Computed values

Sb2InSn (P4/mmm), -2% biaxial strain in the (001) plane; PBEsol; average in-plane stress (tensile positive) -3.676 GPa